TASK predicts that interstitial oxygen near the interface between HfO2 and Si(001) (0.7 Å into the Si from interface 1, the upper (001) face of Si against HfO2, bonded to 2 Hf + 1 Si at charge 0, bonded to 3 Hf at charge -2) (remark: one site in one model; one charge is only metastable; includes a wider rearrangement of the stack; its rebonding leaves an atom further out short of a bond; the defect moves or rebonds away from this site; not converged with the cell's size; its depth differs with its charge; the same calculation in HSE06 missed its lab check) has a transition level above valence band of Si (0/-1) of 2.57 eV.
TASK predicts that a complex of hydrogen with silicon-site nitrogen close to where Si3N4 meets (001)-oriented Si (9.0 angstroms inside the silicon from interface 2) (remark: one site in one model; one charge is only metastable; the passivant doesn't stay bonded at the defect; the same calculation in HSE06 missed its lab check) has a transition level above valence band of Si (+1/0) of -0.80 eV.
r²SCAN gives interstitial hydrogen near the interface between Al2O3 and Si(001) (0.0 Å into the amorphous Al2O3 from interface 2, the lower (001) face of Si against Al2O3, bonded to 1 Si at charge +1, bonded to 1 Si at charge -1) (remark: one site in one model; a metastable level in HSE06; its rebonding leaves an atom further out short of a bond; the same calculation in HSE06 missed its lab check) a transition level above valence band of Si (+1/0) of 0.72 eV.
TASK predicts that a near-interface oxygen interstitial in SiO2/Si(001) model 3 (0.1 Å into the Si from interface 1, bonded to 2 Si at charge 0, bonded to 2 Si at charge -2) (remark: one site in one model; a metastable level in HSE06; its rebonding leaves an atom further out short of a bond; the same calculation in HSE06 missed its lab check) has a transition level above valence band of Si (-1/-2) of 0.94 eV.
TASK predicts that an O vacancy near the interface of ZrO2/SiO2 on the Si(001) substrate (second SiO2/ZrO2 interface (3), 2.3 Å into the amorphous SiO2, at a site bonded to 2 Si) (remark: one site in one model; a metastable level in HSE06; includes a wider rearrangement of the stack; not converged with the cell's size; the same calculation in HSE06 missed its lab check) has a transition level above valence band of Si (+2/+1) of 0.15 eV.
r²SCAN predicts that an O vacancy with added H near the interface of Si4O5N2 on Si(001) (1.5 Å into the amorphous Si4O5N2 from interface 1) (remark: one site in one model; one charge is only metastable; the passivant doesn't stay bonded at the defect; its rebonding leaves an atom further out short of a bond; the same calculation in HSE06 missed its lab check) has a transition level above valence band of Si (+1/0) of 0.98 eV and a transition level above valence band of Si (0/-1) of -0.06 eV.
TASK predicts that interstitial hydrogen near the interface between Si2N2O and Si(001) (5.6 Å into the Si from interface 1, bonded to 2 Si at charge +1, bonded to 1 Si at charge -1) (remark: one site in one model; a metastable level in HSE06; its depth differs with its charge; the same calculation in HSE06 missed its lab check) has a transition level above valence band of Si (0/-1) of 0.53 eV.
HISS predicts that V_Si near the interface of HfO2/SiO2 on Si(110) (at a depth of 2.8 Å in the Si from interface 1, between its upper (110) surface and SiO2, site bound to 4 Si) (remark: one site in one model; includes a wider rearrangement of the stack; not converged with the cell's size; the same calculation in HSE06 missed its lab check) has a transition level above valence band of Si (+2/0) of 0.02 eV.
TASK gives interstitial H near the interfaces of the Hf0.5Zr0.5O2/SiO2/Si(001) structure (0.7 Å into the amorphous SiO2 from interface 2, the first interface of SiO2 with Hf0.5Zr0.5O2, bonded to 1 O at charge +1, bonded to 1 Hf + 1 Zr at charge -1) (remark: one site in one model; its depth differs with its charge; the same calculation in HSE06 missed its lab check) a transition level above valence band of Si (+1/-1) of 0.10 eV.
HSE06 predicts that Zn on Si's site near the interface of pseudomorphic Si0.75Ge0.25 on Si(001) (2.0 Å into Si from interface 1, 4-fold Si-coordinated site) (remark: one site in one model; this method missed its lab check) has a transition level above valence band of Si (-1/-2) of 0.67 eV and a transition level below conduction band of Si (-1/-2) of 0.46 eV.